Simulation summary

Q: What does r²SCAN give for an O atom (bonded to 2 In and 2 Zn; 2.65 Å from the defect) at an O vacancy holding two H (charge +2; as one H on metal and a hydroxyl; the missing O was bonded to 2 In, 1 Ga and 1 Zn; nearest metals Zn at 2.0 Å, Ga at 2.1 Å, In at 2.6 Å, In at 2.7 Å and Ga at 3.3 Å) in a-InGaZnO$_4$ at a low density of 4.75 g/cm³ (remark: not checked against measurements; a learned potential made the glass; without the cell's charged background, about 0.2 eV higher per unit of positive charge; with the core hole its sign may differ)?
A: The ΔE$_B$(O 1s, initial state) with respect to the pristine-film O average is 0.63 eV and the initial-state chemical shift of the O 1s XPS binding energy from the same atom's defect-free value is 1.14 eV.